Simulation summary

Crystal, System, Functional, new P-As bond length in the product [angstrom], new H-Ga bond length in the product [angstrom]
GaAs(110) surface without adsorbates, "reaction PH2C(CH3)3(g) → PHC(CH3)3* + H* (dissociative adsorption; PHC(CH3)3 goes to the As atom and H to the Ga atom) at two top atoms that face each other across a trough (bare Ga and bare As), 1.35 nm² surface cell", r2SCAN+rVV10, 2.31, 1.56